DFT results

When the point defect Znᵢ⁰ in Ba₂AgZn₃ intermetallic in No. 69 (cell size N_atoms = 24) is calculated with hybrid DFT (HSE06), the density of states N(E) averaged over approximately E_F ± 0.4 eV is 0.613 states/eV per atom. When the point defect Fe_Sn in scandium titanium tin nitride (Sc₂TiSnN) in No. 123 (Fe doping level: 25%) is calculated with DFT (r2SCAN), the density of states N(E) averaged over approximately E_F ± 0.4 eV is 0.601 states/eV per atom. We ran DFT-PBEsol on the point defect V_Ba⁰ (site 2 of 2) in barium lead tin oxide (Ba₃PbSn₂O₉) in No. 164 (cell size N_atoms = 30) and found that its density of states N(E) averaged over approximately E_F ± 0.4 eV is 0.619 states/eV per atom. When the point defect Ge_Al in TaW₆Al intermetallic in No. 123 (1 in every 4 substituted) is calculated with r2SCAN+D3(BJ)-ATM, the density of states N(E) averaged over approximately E_F ± 0.4 eV is 0.641 states/eV per atom. We ran DFT (LDA) on copper cadmium oxide (Cu₂CdO₄) in No. 227 and found that its density of states N(E) averaged over approximately E_F ± 0.4 eV is 0.973 states/eV per atom. We ran hybrid DFT (HSE06) on the point defect N_B in chromium boride (CrB₄) in No. 71 (1 in every 24 substituted) and found that its density of states N(E) averaged over approximately E_F ± 0.4 eV is 0.075 states/eV per atom. When the point defect Y_Pd⁰ (site 3 of 4) in YNb₂Pd₉ intermetallic in No. 139 (cell size N_atoms = 24) is calculated with hybrid DFT (HSE06), the density of states N(E) averaged over approximately E_F ± 0.4 eV is 0.364 states/eV per atom. When the point defect Cl_O in ruthenium oxide (RuO₃) in No. 182 (1 in every 18 substituted) is calculated with DFT-PBEsol, the density of states N(E) averaged over approximately E_F ± 0.4 eV is 0.495 states/eV per atom.